First-principles data

With HSE06+SOC, we obtain for conduction electrons in monoclinic Cu₂HgIn₂S₅ (Cm) a highest power factor over relaxation time (300 K) of 1.3 ×10¹⁰ W/(m K² s), a highest power factor over relaxation time (600 K) of 3.8 ×10¹⁰ W/(m K² s) and a highest power factor over relaxation time (900 K) of 6.8 ×10¹⁰ W/(m K² s). Calculations on conduction electrons in orthorhombic Li₅NBr₂ (Immm) with r²SCAN+SOC yield a highest power factor over relaxation time (with a coefficient of at least 100 microvolt per K, 300 K) of 2.5 ×10¹⁰ W/(m K² s), a highest power factor over relaxation time (with a coefficient of at least 100 microvolt per K, 600 K) of 7.0 ×10¹⁰ W/(m K² s) and a highest power factor over relaxation time (with a coefficient of at least 100 microvolt per K, 900 K) of 20 ×10¹⁰ W/(m K² s). With HSE06+SOC, we obtain for electrons in ZrOF2 (Pca21) a highest power factor over relaxation time (300 K) of 22 ×10¹⁰ W/(m K² s), a highest power factor over relaxation time (600 K) of 31 ×10¹⁰ W/(m K² s) and a highest power factor over relaxation time (900 K) of 33 ×10¹⁰ W/(m K² s). Calculations on conduction electrons in monoclinic ordered SiTe₀.₅Se₁.₅ (Cm) with HSE06+SOC yield a highest power factor over relaxation time (300 K) of 3.8 ×10¹⁰ W/(m K² s), a highest power factor over relaxation time (600 K) of 13 ×10¹⁰ W/(m K² s) and a highest power factor over relaxation time (900 K) of 25 ×10¹⁰ W/(m K² s).